Task: estimate the r2SCAN+rVV10 result for Hf0.5Zr0.5O2:Sc (6.25 cat%) in the monoclinic P21/c phase with compensating V_O on 1.56% of sites (zero stress, one Hf15Zr15Sc2O63 special quasirandom structure (SQS)).
Answer: effective number of nearest neighbors of Sc 6.2, mean Sc bond length 2.129 Å, effective number of nearest neighbors of Hf 6.7, mean Hf bond length 2.124 Å, effective number of nearest neighbors of Zr 6.6 and mean Zr bond length 2.137 Å

Q: What does r2SCAN+rVV10 give for tetragonal (P42/nmc) Hf0.5Zr0.5O2:Sc with Sc at a cation-site fraction of 6.25% and compensating V_O at an O-site fraction of 1.56% (lattice-matched to the polar phase's (001) plane under -3% biaxial strain, own minimum-energy orientation, cation disorder from a single Hf15Zr15Sc2O63 SQS)?
A: The effective number of nearest neighbors of Sc is 6.4, the mean Sc bond length is 2.136 Å, the effective number of nearest neighbors of Hf is 6.6, the mean Hf bond length is 2.121 Å, the effective number of nearest neighbors of Zr is 6.8 and the mean Zr bond length is 2.143 Å.